Simulation summary

hexagonal Na2CO3
functional: DFT (r2SCAN)
principal EFG component V_zz at the C site: 3.22 ×10²¹ V/m²
electric field gradient asymmetry η at the carbon nucleus: 0.00
principal EFG component V_zz at the O site: -11.9 ×10²¹ V/m²
electric field gradient asymmetry η at the oxygen nucleus: 0.96
magnitude of the O quadrupole coupling constant: 7.39 MHz
highest O NQR frequency: 1.97 MHz